DFT (r2SCAN) gives ScMgPd intermetallic (I4mm, No. 107) a magnitude of the Mg quadrupole coupling constant of 0.683 MHz, a highest ν_NQR(Mg) of 0.205 MHz, a V_zz(Pd) of -3.16 ×10²¹ V/m², a η of the EFG at Pd of 0.00, a magnitude of the Pd quadrupole coupling constant of 50.5 MHz and a highest ν_NQR(Pd) of 15.1 MHz.
r²SCAN+U predicts that cubic perovskite CoKF3 has an AFM–PM transition temperature T_N of 137 K, a T_ord (mean field) of 193 K, a Curie-Weiss temperature θ_CW of -207 K, a magnon bandwidth of 33 meV and a spin-wave velocity along the fastest direction of 12 km/s. Experimentally, it has a Néel temperature of 109.5 K (calorimetry) and a Curie-Weiss temperature of -125 K.